| Formula | Space group | Method | Average volume of carbon atoms by Bader partitioning [Å³] | Average volume of hydrogen atoms by Bader partitioning [Å³] | Average volume of oxygen atoms by Bader partitioning [Å³] | Average volume of nitrogen atoms by Bader partitioning [Å³] | Average volume of sulfur atoms by Bader partitioning [Å³] | Average volume of chlorine atoms by Bader partitioning [Å³] |
|---|---|---|---|---|---|---|---|---|
| C12H14Cl2N2OS | P-1 | r²SCAN+rVV10 | 9.2 | 6.2 | 17.4 | 13.8 | 30.3 | 30.2 |